Computed values

Crystal  System  Theory  Remark  Harmonic vibrational frequency of the band's lowest mode [1/cm]  Harmonic wavenumber of the highest mode in the band [1/cm]
hydroxylated α-cristobalite SiO2(101) (single silanols, 4.9 OH/nm²)  band of the Si-O stretch of OH bonded to Si (mixed with the bend of OH bonded to Si; motion of the slab's own bonds; the lower in wavenumber of 2 such; 3 modes per cell) at the reacting site before the step O-SiMe3* + [AlMe2(OiPr)]2 → O-Al2Me3(OiPr)2* + SiMe4 (earlier: SiMe3(NMe2) binds at O-H and loses NMe2 as HNMe2), cell area 1.6 nm²  r²SCAN+rVV10  such values missed their lab check in r2SCAN+rVV10  893  912